When CsCl-type RuSc is calculated with SevenNet-l3i5 (machine-learned potential), the K_0 is 142 GPa.
We ran r2SCAN+rVV10 on rhombohedral GaBAsP (space group R3m) (under uniaxial strain of +0.75% in the [1-100] direction) and found that its ⟨ε_⊥⟩ is -0.130 %.